Calculated properties

Formula & Symmetry & Theory & Result & lab value \\
\hline
orthorhombic CuMnVO4 & Cmcm, no. 63 & r2SCAN+U & density 4.79 g/cm³; energy above competing phases 25 meV/atom & - \\
monoclinic Nd5Ir2O12 & C2/m, no. 12 & r2SCAN & density 7.73 g/cm³; energy above competing phases -20 meV/atom & - \\
orthorhombic YAlS3 & Ama2, no. 40 & r2SCAN & density 2.66 g/cm³; energy above competing phases 38 meV/atom; cohesive energy 5.12 eV/atom & - \\
monoclinic ordered Sr0.5Ca0.5O2 & C2, no. 5 & r2SCAN & density 3.83 g/cm³; energy above competing phases 13 meV/atom; cohesive energy 4.64 eV/atom & - \\
tetragonal Ru4Rh5 & I4/mmm, no. 139 & r2SCAN & density 12.43 g/cm³; energy above competing phases 24 meV/atom; cohesive energy 5.80 eV/atom; states at Fermi level 0.90 per eV per atom & - \\
monoclinic BiAsTe3 & P21/m, no. 11 & optB86b-vdW & density 6.76 g/cm³; energy above competing phases 49 meV/atom & - \\
MgInGaS4 & I-4 & r2SCAN+rVV10 & density 3.46 g/cm³; energy above competing phases 39 meV/atom; cohesive energy 3.86 eV/atom & - \\
Fe6Ga2B & P4/mmm & r2SCAN & density 7.63 g/cm³; cohesive energy 4.45 eV/atom; states at Fermi level 0.606 per eV per atom & - \\
orthorhombic Dy11Ni4In9 & Cmmm, no. 65 & r2SCAN & density 9.07 g/cm³; energy above competing phases -7 meV/atom; states at Fermi level 0.49 per eV per atom & - \\
trigonal CaZn2P2 & P-3m1, no. 164 & r2SCAN & density 4.07 g/cm³; energy above competing phases -104 meV/atom; cohesive energy 3.21 eV/atom & - \\
cubic K3OI & Pm-3m, no. 221 & r2SCAN & density 2.91 g/cm³; energy above competing phases -2 meV/atom; cohesive energy 2.75 eV/atom & - \\
melilite-type Na2LiBe2F7 & - & r2SCAN & density 2.49 g/cm³; energy above competing phases 4 meV/atom; cohesive energy 4.77 eV/atom & - \\
ScZrPt6 & P63/mmc & r2SCAN & density 16.89 g/cm³; energy above competing phases 33 meV/atom; cohesive energy 6.57 eV/atom; states at Fermi level 0.61 per eV per atom & - \\
trigonal Hf6CN2 & P-31m, no. 162 & r2SCAN & density 13.00 g/cm³; states at Fermi level 0.70 per eV per atom & - \\
α-titanium aluminum carbide 312 & - & r2SCAN & density 4.25 g/cm³; energy above competing phases -9 meV/atom; cohesive energy 6.36 eV/atom; states at Fermi level 0.28 per eV per atom & density 4.2 g/cm³ (312 MAX phase) \\
tetragonal dysprosium niobate (DyNbO4) & I41/a, no. 88 & r2SCAN+rVV10 & density 7.26 g/cm³; energy above competing phases -120 meV/atom & - \\